Simulation summary

corundum (Al2O3), Si_{i}, charge state +4 by r2SCAN meta-GGA => distance between Si and its 6 nearest O neighbours 1.77 Å, spring constant along the Si–O axis for each of the 6 nearest O atoms 7.6 eV/Å², distance between Si and its 2 nearest Al neighbours 2.33 Å, spring constant along the Si–Al axis for each of the 2 nearest Al atoms 13.2 eV/Å²